Simulation summary

Fe1 Ni1 Pt6 [P4/mmm, tetragonal], ε_biax = +1% in the (001) plane by DFT-PBEsol → volume 14.2 Å³/atom
CrCu2ZnN [P4/mmm] by DFT (LDA) → volume 10.8 Å³/atom
ordered Ba0.2Ca0.8Te0.6Se0.4 [Cm, monoclinic], ε_biax = +1.2% in the (010) plane by DFT-HSE06 → longest distance from Se to its first shell of neighbours 3.269 Å, strain normal to the (010) plane -0.777 %
Nb2 O6 Sc1 [P2_1/c, monoclinic] by MACE-MPA-0 (machine-learned potential) (remark: without LO-TO splitting) → top optical phonon 629 cm-1